DFT results

monoclinic La3BiSe3 in C2/m | SevenNet-l3i5+D3(BJ) (machine-learned potential) | modulus of rigidity (Hill average): 13.21 GPa | Hill-averaged Young's modulus: 34.84 GPa | Poisson's ratio from the Hill-averaged bulk and shear moduli: 0.319 | longitudinal acoustic velocity (polycrystalline average): 2.923 km s⁻¹ | S-wave velocity of the polycrystalline material: 1.507 km s⁻¹ | Debye temperature from elastic constants: 153.3 K
AsPO2F6 in P-1, at 2 GPa | r²SCAN+D3(BJ) | lowest zone-center optical phonon frequency (negative if imaginary): 53.41 1/cm